Calculated properties

When Sc₄ZnAuAg₆ in No. 107 is calculated with hybrid DFT (HSE06), the volume is 18.5 Å³/atom.